Calculated properties

BaSiS3 [C2/m] by PBEsol → Hill shear modulus 15.24 GPa, aggregate Young's modulus Y (VRH) 39.90 GPa, ν_VRH 0.309, longitudinal wave speed cL in a polycrystal 3.926 km s⁻¹, aggregate shear-wave velocity VS 2.062 km s⁻¹
SrAlPd2Ga [I-4m2] by rVV10 → enthalpy of formation -0.68 eV per atom